First-principles data

With LDA, we obtain for rocksalt AlN (-3% uniaxial deformation along [110], cell otherwise fixed) a directionally averaged hole effective mass (harmonic mean) of 0.639 m_0, an E_strained − E_unstrained of 15.87 meV atom⁻¹ and a σ (uniaxial, tension positive) of -21.84 GPa.
Calculations on ScRuCuSn in F-43m with r²SCAN yield a mean atomic volume of 16.4 Å³/atom.